We ran HSE06 on r2SCAN+rVV10 geometries on Ga-doped m-Hf0.75Zr0.25O2 (P21/c), 6.25 cat% Ga, with 1.56% compensating O vacancies (fully relaxed, single Hf23Zr7Ga2O63 SQS) (remark: not checked against measurements) and found that its energy above the polar orthorhombic phase (Pca2_1) is -65.7 meV per formula unit.
When interstitial Ar in anatase TiO2 [I41/amd] (in the lowest form on its migration path) is calculated with PBEsol (remark: a rival form or path lies close; not checked against measurements), the lowest principal elastic dipole moment at charge 0 (positive sign: defect expands the lattice) is 10.3 eV, the middle principal value of the elastic dipole tensor P_ij at q = 0 (positive = expands the crystal) is 10.7 eV and the largest principal value of the elastic dipole tensor in charge state 0 (positive for lattice expansion) is 13.5 eV.
We ran RPBE on S at the coincidence interface of Mo(110) with N-terminated wurtzite AlN(000-1) (one solute atom per 0.84 nm², matched at 6:5 surface cells, rotated by 19.5°, AlN strained by 1.4% and -0.6%) (remark: not checked against measurements; an idealized interface, with no sites tried inside the AlN) and found that its min E_seg vs. substitutional solute in bulk Mo (E_seg < 0: segregation favored) is -2.29 eV.
When an F atom (bonded to Si, and to Hf of the surface) of intact adsorbed SiMe3F on amorphous HfO2 with 6.7 OH groups/nm² (at a coverage of 0.84/nm²) is calculated with r2SCAN ΔSCF on r2SCAN+rVV10 geometries (remark: not checked against measurements; one small patch, and a learned potential made the glass), the core-level F 1s binding-energy shift (relative to F bonded to Si in gaseous SiMe3F) is -0.26 eV, the initial-state part of the F 1s shift (relative to F bonded to Si in gaseous SiMe3F) is 1.27 eV and the final-state (screening) part of the F 1s shift (relative to F bonded to Si in gaseous SiMe3F) is -1.53 eV.
We ran PBEsol ΔSCF on HSE06 geometries on an O atom (bonded to 2 Si at 1.62 to 1.64 Å with an angle of 167°; 5.4 Å from the defect's centre; 0.5 Å into the amorphous Si4O5N2 from the interface) at an N vacancy (charge 0; spin moment 1 μB; 1.6 Å into the amorphous Si4O5N2 from the interface) in a stack of Si4O5N2 on (001)-oriented Si (remark: atoms' shifts narrowly missed their lab check; one small model of the interface; the mean of any spin-split line; the carrier is trapped on other atoms nearby) and found that its O 1s chemical shift relative to the same atom in the absence of the defect is -0.05 eV.
When Ge-Si bond breaking by H2O, with assistance from NH3, in the water-solvated Ge(OH)3-SiH3 cluster model of SiGe (associative pathway, 3 additional explicit waters, etchant concentration 1 mol/L) is calculated with LC-ωPBE-D3(BJ)/SMD//B3LYP-D4 (remark: this method missed its lab check), the ΔG(separated reactants → product complex) at 25 °C is 15.4 kJ mol⁻¹.
When the step RuCl2(CO)3* + B* → RuCl(CO)3* + BCl* on Ru(0001) with a preadsorbed B coverage of 23.9 nm⁻² (lateral cell area: 1.59 nm²) is calculated with optB88-vdW//rev-vdW-DF2 (remark: the same calculation in rev-vdW-DF2 missed its lab check on clean surfaces' barriers; the barrier may be too high, as the path starts above the reactants' lowest state; the surface itself rearranges; the layer rearranges into a higher form than its reference, and a lower one may exist; the search may have missed a lower arrangement of the layer; the clean surface's cell may differ in width), the difference in gas-referenced transition-state energy between the covered and clean surfaces (covered − clean) is 3.20 eV.
When the band of the Si-O stretch of OH bonded to Si (mixed with the bend of OH bonded to Si; motion of the slab's own bonds; the higher in wavenumber of 2 such; one mode per cell) at the reacting site before the step O-H* + Hf(NEtMe)4 → O-Hf(NEtMe)3* + HNEtMe on amorphous SiO2 with 4.1 OH/nm² (A_cell = 1.5 nm²) is calculated with rev-vdW-DF2 (remark: not checked against measurements; one small patch, and a learned potential made the glass), the out-of-plane IR intensity per cell is 0.0 km/mol.